DFT results

Calculations on a neutral vacant Ru site (Va_{Ru}) (next to 6 Ru and 8 Ti) in Ti₅Ru₈Al₃ (space group P2/m, No. 10) (32-atom cell) with rev-vdW-DF2 yield a D(E) averaged from about 0.4 eV below to about 0.4 eV above E_F of 0.510 states/eV per atom. Calculations on a neutral vacant Nb site (Va_{Nb}) (site 1 of 3) in ordered Ta₁.₂₅Nb₀.₇₅C (space group Cm, No. 8) (36-atom cell) with MS-PBEl yield a D(E) averaged from about 0.4 eV below to about 0.4 eV above E_F of 0.407 states/eV per atom. Calculations on Ge on the Si site (Ge_{Si}) (site 1 of 3) in La₂Pt₃AgSi₄ (space group P4̄m2, No. 115) (25% Ge) with PBEsol yield a D(E) averaged from about 0.4 eV below to about 0.4 eV above E_F of 0.450 states/eV per atom. With PBEsol, we obtain for Pd substituting for Ni in NiSi (space group Pmmn) (1 in 16) a D(E) averaged from about 0.4 eV below to about 0.4 eV above E_F of 0.283 states/eV per atom.